{"compound": "monoclinic HfO₂", "space_group": "P2₁/c, no. 14", "system": "tin–tin complex (Sn_Hf–Sn_Hf), in its lowest form at each charge", "method": "hybrid DFT (HSE06)", "remark": "the supercell may bias an open shell's anisotropy; not checked against measurements", "slope of the formation energy with tensile biaxial strain in the (001) plane (charge +1, Fermi level at the valence band top) [meV/%]": 50, "slope of the formation energy with tensile strain under uniaxial stress along [100] (charge +1, Fermi level at the valence band top) [meV/%]": 4}
{"compound": "HfZrO4", "space_group": "Pc", "system": "Al on Hf's site next to W on Hf's site, an ordered alloy, in its lowest form at each charge", "method": "DD-r2SCAN", "remark": "the supercell may bias an open shell's anisotropy; not checked against measurements", "slope of the formation energy with tensile biaxial strain in the (001) plane (charge -1, Fermi level at the valence band top) [meV/%]": 93, "slope of the formation energy with tensile strain under uniaxial stress along [100] (charge -1, Fermi level at the valence band top) [meV/%]": 24}
{"compound": "sapphire (Al₂O₃)", "system": "lanthanum–silicon complex (La_Al–Si_Al), in its lowest form at each charge", "method": "hybrid DFT (HSE06)", "remark": "the pair may not be bound; the supercell may bias an open shell's anisotropy; not checked against measurements", "slope of the formation energy with tensile biaxial strain in the (001) plane (charge +2, Fermi level at the valence band top) [meV/%]": -319, "slope of the formation energy with tensile strain under uniaxial stress along [100] (charge +2, Fermi level at the valence band top, minimum over orientations) [meV/%]": -144, "slope of the formation energy with tensile strain under uniaxial stress along [100] (charge +2, Fermi level at the valence band top, maximum over orientations) [meV/%]": -89}